Simulation summary

Formula & Space group & System & Theory & Remark & Result \\
\hline
MgLu$_{3}$O & Pm$\bar{3}$m & ε$_{biax}$ = +2% in the (111) plane & HSE06 & - & density of states within about 0.2 eV of the Fermi level 0.474 states/eV per atom; energy relative to the unstrained cell 8.157 meV/atom; mean in-plane stress, positive in tension 3.039 GPa \\
Nb$_{3}$N & R$\bar{3}$c & - & r²SCAN+SOC & - & density of states within about 0.2 eV of the Fermi level 0.679 states/eV per atom \\
GeSiC & P3m1 & at 1.5 GPa & HSE06 & - & density of states within about 0.2 eV of the Fermi level 0.152 states/eV per atom \\
AuInPd$_{2}$ & P4mm & - & HSE06 & - & density of states within about 0.2 eV of the Fermi level 0.286 states/eV per atom \\
Pt$_{2}$Au$_{3}$ & R$\bar{3}$m & ε$_{biax}$ = +2% in the (0001) plane & HSEsol & - & density of states within about 0.2 eV of the Fermi level 0.349 states/eV per atom; mean in-plane stress, positive in tension 6.015 GPa \\
W$_{2}$MoCr & Fm$\bar{3}$m & - & LDA & - & density of states within about 0.2 eV of the Fermi level 0.522 states/eV per atom; mean Fermi velocity 3.955 10⁵ m/s \\
Ru$_{4}$SnN$_{2}$O & P$\bar{6}$m2 & - & HSE12s & - & density of states within about 0.2 eV of the Fermi level 0.485 states/eV per atom \\
CoSn2 & I4/mcm & - & r²SCAN & - & density of states within about 0.2 eV of the Fermi level 0.456 states/eV per atom; Drude plasma energy (mean over directions) 4.661 eV; Drude plasma energy (in the basal plane) 5.013 eV; Drude plasma energy (along c) 3.860 eV; resistivity times mean free path, ρλ (mean over directions) 13.94 10⁻¹⁶ Ω m²; resistivity times mean free path, ρλ (in the basal plane) 12.13 10⁻¹⁶ Ω m² \\
Sc$_{2}$Se & I4/mmm & with the lattice vectors of Sc$_{2}$Te & r²SCAN+SOC & - & density of states within about 0.2 eV of the Fermi level 0.882 states/eV per atom \\
Y3ScCu4 & P4/mmm & on the lattice of Y3ScIr4 & r²SCAN+SOC & - & density of states within about 0.2 eV of the Fermi level 0.573 states/eV per atom \\
YScAuAg & F-43m & - & LDA & - & density of states within about 0.2 eV of the Fermi level 0.764 states/eV per atom; mean Fermi velocity 3.971 10⁵ m/s \\
SrSb3 & C2/m & - & GGA-PBEsol & - & density of states within about 0.2 eV of the Fermi level 0.148 states/eV per atom; shear modulus (Hill average) 14.79 GPa; Young's modulus (Hill average) 38.77 GPa; Poisson's ratio (Hill average) 0.311; longitudinal speed of sound in a polycrystal 3.038 km/s; transverse speed of sound in a polycrystal 1.592 km/s \\
YScSe$_{2}$ & P4/mmm & - & HISS+SOC & - & density of states within about 0.2 eV of the Fermi level 0.468 states/eV per atom; mean Fermi velocity 7.885 10⁵ m/s \\
Zn$_{2}$NiCu & P4/mmm & - & r²SCAN & - & density of states within about 0.2 eV of the Fermi level 0.374 states/eV per atom; mean Fermi velocity 7.125 10⁵ m/s; Drude plasma energy (mean over directions) 7.328 eV; Drude plasma energy (in the basal plane) 6.548 eV; Drude plasma energy (along c) 8.681 eV; resistivity times mean free path, ρλ (mean over directions) 8.359 10⁻¹⁶ Ω m² \\
NbAlN$_{2}$ & I4$_{1}$/amd & - & GGA-PBEsol & - & density of states within about 0.2 eV of the Fermi level 0.215 states/eV per atom; shear modulus (Hill average) 175.7 GPa; Young's modulus (Hill average) 439.3 GPa; elastic constant C11 565.6 GPa; elastic constant C12 174.2 GPa; elastic constant C13 123.0 GPa \\
TaAu & Cmme & P = 10 GPa & r²SCAN+SOC & - & density of states within about 0.2 eV of the Fermi level 0.657 states/eV per atom; mean Fermi velocity 5.021 10⁵ m/s \\
TaNbMo8 & Cmmm & +1% biaxial strain in the (001) plane & HSE06 & doubtful & density of states within about 0.2 eV of the Fermi level 0.359 states/eV per atom \\
Zn$_{4}$STe$_{3}$ & C2/m & - & r²SCAN & - & density of states within about 0.2 eV of the Fermi level 0.265 states/eV per atom \\
TaVGa & Imma & ε$_{biax}$ = -1% in the (100) plane & HSE12s & - & density of states within about 0.2 eV of the Fermi level 0.500 states/eV per atom; energy relative to the unstrained cell 3.789 meV/atom; mean in-plane stress, positive in tension -4.158 GPa \\
Au$_{5}$InSb & P4/mmm & - & GGA-PBEsol & - & density of states within about 0.2 eV of the Fermi level 0.325 states/eV per atom \\
MgCu3B & P63/mmc & - & TASK & - & density of states within about 0.2 eV of the Fermi level 0.179 states/eV per atom \\
Heusler MgNi$_{2}$In & Fm$\bar{3}$m & - & GGA-PBEsol & - & density of states within about 0.2 eV of the Fermi level 0.597 states/eV per atom; mean Fermi velocity 5.697 10⁵ m/s \\
CuIr$_{2}$ & P$\bar{3}$m1 & - & r²SCAN & - & density of states within about 0.2 eV of the Fermi level 0.698 states/eV per atom; mean Fermi velocity 5.846 10⁵ m/s; Drude plasma energy (mean over directions) 7.494 eV; Drude plasma energy (in the basal plane) 7.652 eV; Drude plasma energy (along c) 7.168 eV; resistivity times mean free path, ρλ (mean over directions) 6.057 10⁻¹⁶ Ω m² \\
SrCuSn$_{3}$ & I4mm & with the lattice vectors of SrCuGe$_{3}$ & GGA-PBEsol & - & density of states within about 0.2 eV of the Fermi level 0.193 states/eV per atom; Drude plasma energy (mean over directions) 5.242 eV; Drude plasma energy (in the basal plane) 6.166 eV; Drude plasma energy (along c) 2.527 eV; resistivity times mean free path, ρλ (mean over directions) 21.29 10⁻¹⁶ Ω m²; resistivity times mean free path, ρλ (in the basal plane) 15.97 10⁻¹⁶ Ω m² \\